Computed values

crystal	symmetry	system	functional	result	observed
CaIr6Si4	P-6m2	-	r2SCAN meta-GGA	ρ_calc 13.45 g/cm³; decomposition energy (negative if stable) 6 meV/atom; cohesive energy of the solid 6.59 eV atom⁻¹; Fermi-level density of states 0.28 per eV per atom	-
Fe5Co4	I4/mmm	-	r2SCAN meta-GGA	ρ_calc 8.33 g/cm³; decomposition energy (negative if stable) 53 meV/atom; cohesive energy of the solid 4.85 eV atom⁻¹; Fermi-level density of states 0.43 per eV per atom	-
1T-TiS2	P-3m1	no spin	rev-vdW-DF2	ρ_calc 3.30 g/cm³; Fermi-level density of states 0.139 per eV per atom	TiS2 (CdI2 type, P-3m1): density 3.242 g/cm³ (single crystal, measured density)
Pd5HgSe	P4/mmm	-	r2SCAN meta-GGA	ρ_calc 11.62 g/cm³; decomposition energy (negative if stable) -18 meV/atom; cohesive energy of the solid 3.59 eV atom⁻¹; Fermi-level density of states 0.33 per eV per atom	-
Hf2Ti3Sn5O15	Pmm2	-	r2SCAN meta-GGA	ρ_calc 6.55 g/cm³; decomposition energy (negative if stable) 146 meV/atom; cohesive energy of the solid 5.95 eV atom⁻¹	-
Sr3Cu4Zn4	Immm	-	r2SCAN+rVV10	ρ_calc 5.88 g/cm³; decomposition energy (negative if stable) 78 meV/atom; cohesive energy of the solid 2.73 eV atom⁻¹; Fermi-level density of states 0.45 per eV per atom	-
MnGe2	I4/mcm	-	r2SCAN meta-GGA	ρ_calc 7.29 g/cm³; decomposition energy (negative if stable) 172 meV/atom; cohesive energy of the solid 3.59 eV atom⁻¹; Fermi-level density of states 0.46 per eV per atom	-
Mg2Ga4Ge	I4/mmm	-	r2SCAN+rVV10	ρ_calc 5.10 g/cm³; decomposition energy (negative if stable) 51 meV/atom; cohesive energy of the solid 2.93 eV atom⁻¹; Fermi-level density of states 0.22 per eV per atom	-
LiPtBi	F-43m	-	r2SCAN meta-GGA	ρ_calc 10.75 g/cm³; decomposition energy (negative if stable) 32 meV/atom; cohesive energy of the solid 3.64 eV atom⁻¹; Fermi-level density of states 0.46 per eV per atom	-
scheelite-type calcium selenate	-	-	r2SCAN meta-GGA	ρ_calc 4.09 g/cm³; decomposition energy (negative if stable) -111 meV/atom; cohesive energy of the solid 4.48 eV atom⁻¹	density 3.93 g/cm³ (tetragonal)
VO(AsO4)	P21/c	-	r2SCAN meta-GGA	ρ_calc 4.01 g/cm³; decomposition energy (negative if stable) 7 meV/atom; cohesive energy of the solid 4.96 eV atom⁻¹	-
Ag3BiTe4	R3m	-	r2SCAN+rVV10	ρ_calc 6.91 g/cm³; decomposition energy (negative if stable) 113 meV/atom; cohesive energy of the solid 2.77 eV atom⁻¹; Fermi-level density of states 0.54 per eV per atom	-
Nb8BC7	Fm-3m	NM calculation	r2SCAN meta-GGA	ρ_calc 7.65 g/cm³; cohesive energy of the solid 7.57 eV atom⁻¹; Fermi-level density of states 0.348 per eV per atom	-
MnGe2Te4	R-3m	-	r2SCAN+rVV10	ρ_calc 6.22 g/cm³; decomposition energy (negative if stable) 5 meV/atom; cohesive energy of the solid 3.30 eV atom⁻¹; Fermi-level density of states 0.31 per eV per atom	-
Zr12(CN)C7N4	P3m1	NM calculation	r2SCAN meta-GGA	ρ_calc 6.62 g/cm³; cohesive energy of the solid 7.35 eV atom⁻¹; Fermi-level density of states 0.18 per eV per atom	-
NaZr4S8	R-3m	-	r2SCAN meta-GGA	ρ_calc 3.37 g/cm³; decomposition energy (negative if stable) -6 meV/atom; cohesive energy of the solid 5.44 eV atom⁻¹; Fermi-level density of states 0.38 per eV per atom	-